| formula | symmetry | system | functional | remark | result |
|---|---|---|---|---|---|
| orthorhombic CsPbIClBr | Pmmm | - | DFT (LDA) | - | volume per atom 39.8 Å³ per atom |
| orthorhombic Mn5FeSi2 | Amm2 | - | DFT-PBEsol | doubtful: it relaxed to a cell whose proportions differ from the given one's by over 8% | formation enthalpy -0.29 eV atom⁻¹ |
| monoclinic Sn3ZnO4 | Cm | - | rev-vdW-DF2 | doubtful | hole eff. mass (directional harmonic avg.) 3.709 m_0 |
| rhombohedral BaSc2TiO6 | R32 | - | HSEsol | - | calculated Eg 3.35 eV |
| trigonal PbSi7C8 | P3m1 | - | DFT (LDA) | - | lattice constant a 3.135 Å; c-axis lattice parameter 20.69 Å; density 4.713 g/cm^3; average nearest-neighbor distance ⟨dNN⟩ 1.888 Å; smallest first-neighbour distance of silicon 1.820 Å; maximum distance from Si to its first-shell neighbors 1.913 Å |
| cubic LiAl5S8 | F-43m | - | PET-OMat-S+D3(BJ) (machine-learned potential) | without LO-TO splitting | highest Γ-point phonon frequency 517 1/cm |
| trigonal MgZn5O6 | P31m | biaxially strained by -1% in the (10-10) plane | DFT-PBEsol | - | calculated Eg 1.09 eV |
| YCrB4 | Pbam | - | DFT-PBE | - | largest on-site spin moment 1.030 μB |
| LiScNbS4 | P2/m | - | DFT-PBE | doubtful: it includes the strain energy of another functional's geometry | formation enthalpy -1.40 eV atom⁻¹ |
| KLuCo2F8 | I422 | - | DFT-r2SCAN | - | net magnetic moment μ 0.50 μB per atom |
| trigonal ZrSiC2 | P3m1 | - | DFT (LDA) | doubtful: it includes the strain energy of another functional's geometry | formation enthalpy -0.03 eV atom⁻¹ |
| Mg2GeSiN4 | Pc | at 10 GPa | HSE06@PBE | - | calculated smallest valence-to-conduction band gap at the same k-point 5.476 eV |